DFT results

Crystal & Symmetry & Theory & Result \\
\hline
B$_2$Co$_4$Ta & Cmmm, no. 65 & DFT (r2SCAN) & unscreened plasma frequency 4.56 eV; RMS Fermi velocity 3.89 ×10⁵ m/s; bulk resistivity × electron mean free path 10.8 ×10⁻¹⁶ Ω m²; lowest Drude plasma frequency 4.16 eV; ω$_p$,max 4.78 eV; electrical resistivity times electron mean free path (ρ·λ) for transport along the best axis 9.34 ×10⁻¹⁶ Ω m² \\
AgHf$_4$N$_2$ & Cmcm, no. 63 & DFT (r2SCAN) & average interband ε₂ between 800 and 2500 nm 29 \\
Mg$_2$NbNi$_3$Sb$_3$ & Cc, no. 9 & r2SCAN shifted to the HSE06 gap & refractive index at 589 nm in a direction 22° from the a axis 4.12; real part of the refractive index for E ∥ b at 589 nm 4.40; index of refraction at 589 nm for light polarized 41° from the c-axis 4.67 \\
Ba$_2$Ga$_3$Pd$_4$Sn & P-4m2, no. 115 & DFT (r2SCAN) & interband imaginary permittivity ε″ at 0.5 eV 88; interband imaginary permittivity ε″ at 0.75 eV 46; interband imaginary permittivity ε″ at 1 eV 39; interband imaginary permittivity ε″ at 1.25 eV 29; interband imaginary permittivity ε″ at 1.5 eV 23; interband imaginary permittivity ε″ at 2 eV 12 \\
Cu5AuZn2 & Pbam & DFT (r2SCAN) & 400–700 nm absorption cross section per volume of a sphere in water in the small-particle limit 28 μm²/μm³; 700–1350 nm absorption cross section per volume of a sphere in water in the small-particle limit 0.94 μm²/μm³ \\
Mg$_{14}$NiO$_{16}$V & Pmmm, no. 47 & r2SCAN+U & modulus of the vanadium nuclear quadrupole coupling e²Qq/h 1.44 MHz; highest-frequency V NQR line 0.300 MHz \\
MgFeTeO6 & P312 & r2SCAN+U & O 2p orbital occupancy per atom 5.0; occupied O 2p band centre relative to the VBM -2.88 eV \\
Ca3La2Pd4 & P21/c & DFT (r2SCAN) & unscreened plasma frequency 2.15 eV; RMS Fermi velocity 3.20 ×10⁵ m/s; bulk resistivity × electron mean free path 36.2 ×10⁻¹⁶ Ω m²; lowest Drude plasma frequency 1.97 eV; ω$_p$,max 2.35 eV; electrical resistivity times electron mean free path (ρ·λ) for transport along the best axis 31.1 ×10⁻¹⁶ Ω m² \\